compound, system, theory, remark, formation energy (against SiH4(g) and H2(g)) [eV]
SiH₃SiH₂SiH₂ on the Co/Si-terminated (100) surface of CoSi at an initial CH₂CHCH₂ coverage of 3.4 nm⁻², 1.17 nm² of surface per periodic cell, rev-vdW-DF2, "this method missed its lab check on clean surfaces; the layer rearranges into a higher form than its reference, and a lower one may exist", -1.25
SiH3 adsorbed on Rh(111) precovered with 2.5 Me-amd per nm², "1.57 nm² cell, Me-amd: N,N'-dimethylacetamidinate", rev-vdW-DF2, this method missed its lab check on clean surfaces; a bond is so stretched that an adsorbate may be little more than its pieces, -2.31